Simulation summary

ScNbC2 (space group R-3m)
functional: DFT (PBEsol)
DOS within ~0.2 eV of EF: 0.161 states/eV per atom
mean Fermi velocity ⟨vF⟩: 5.358 10⁵ m/s

Ni2Si (space group Pnma), (010) surface, 7.4 Å film
functional: DFT (PBEsol)
DOS within ~0.2 eV of EF: 0.569 states/eV per atom

lithium iron phosphide (LiFeP) (space group P4/nmm)
functional: DFT (PBEsol)
DOS within ~0.2 eV of EF: 0.517 states/eV per atom

CuPt-ordered InGaSb₂(112̄0) surface, d_slab = 6.7 Å
functional: DFT-LDA
remark: doubtful
DOS within ~0.2 eV of EF: 0.073 states/eV per atom

Al2Cu (space group C2/m), (001) surface, 4.5 Å film
functional: DFT (PBEsol)
DOS within ~0.2 eV of EF: 0.437 states/eV per atom

columbium, (111) film, approximately 10 Å thick, with Ti on the outermost Nb sites
functional: revPBE
DOS within ~0.2 eV of EF: 1.520 states/eV per atom

hafnium titanium nitride (HfTi₂N₃) (space group I4/mmm), (110) surface, d_slab = 6.5 Å
functional: r2SCAN+rVV10
DOS within ~0.2 eV of EF: 0.352 states/eV per atom

B27 titanium monosilicide(100) surface, d_slab = 6.5 Å
functional: DFT-LDA
remark: doubtful
DOS within ~0.2 eV of EF: 0.580 states/eV per atom

cesium manganese phosphide (CsMnP) (space group P4/nmm), (100) surface, d_slab = 5.7 Å
functional: DFT (PBEsol)
DOS within ~0.2 eV of EF: 0.593 states/eV per atom
spin polarization around the Fermi energy: -16.79 %
largest local magnetic moment (spin contribution): 2.577 Bohr magnetons

rocksalt tantalum(IV) carbide (space group Fm3̄m)
functional: MS2
DOS within ~0.2 eV of EF: 0.306 states/eV per atom
mean Fermi velocity ⟨vF⟩: 9.841 10⁵ m/s

barium calcium silicide (BaCaSi₄) (space group C222₁), (110) surface, d_slab = 19.5 Å
functional: BLYP
DOS within ~0.2 eV of EF: 0.239 states/eV per atom

BiInSb₂Te₆ (space group Cm)
functional: PBE+D3(BJ)
remark: doubtful
DOS within ~0.2 eV of EF: 0.071 states/eV per atom

iron ditelluride, (010) film, approximately 9 Å thick, with S on the outermost Te sites
functional: DFT-LDA
DOS within ~0.2 eV of EF: 0.687 states/eV per atom
largest local magnetic moment (spin contribution): 0.001 Bohr magnetons

silver copper oxide (AgCuO₂) (space group C2/m), (010) surface, d_slab = 4.2 Å
functional: DFT (PBE)
DOS within ~0.2 eV of EF: 1.166 states/eV per atom

ThCr2Si2-type BaRh₂As₂(101) surface (space group I4/mmm), d_slab = 3.8 Å
functional: r2SCAN meta-GGA
DOS within ~0.2 eV of EF: 1.080 states/eV per atom

Sn-Al compound SnAl₂ (space group P6₂22)
functional: DFT (PBEsol)
DOS within ~0.2 eV of EF: 0.462 states/eV per atom